Computed values

tetragonal Bi<sub>2</sub>OSe<sub>2</sub> (P4/nmm) by vdW-DF-cx → magnetic moment per atom 0.0 μ_B/atom